Computed values

GGA-PBEsol run on hydroxylated (101) face of α-cristobalite SiO₂ with 4.9 OH nm⁻² present as single silanols, band of the Si-O stretch of O bonded to Hf and Si (mixed with the antisymmetric Hf-O stretch of O bonded to Hf and Si; the lower in wavenumber of 2 such; one mode per cell) at the reacting site after the step Hf-O-H* + SiMe3(NMe2) → Hf-O-SiMe3* + HNMe2 (earlier: HfCl4 binds at O-H and loses Cl as HCl, then H2O replaces the grafted group's Cl with OH, releasing HCl (three times)), in-plane cell area of 1.6 nm² (remark: such values missed their lab check in r2SCAN+rVV10; another conformer than in r2SCAN+rVV10; the product may have lower forms) finished: vibrational frequency in the harmonic approximation = 958 1/cm